[r²SCAN+rVV10] Si(100)-(2×1), with one H on each dimer atom, etch step (*Si)2(*SiH)SiH + Br2(g) → (*Si)2(*SiH)SiBr + HBr(g) (Br2 replacing H), 1.18 nm² cell (remark: other bonds change too): length of the newly formed Si-Br bond in the product = 2.25 Å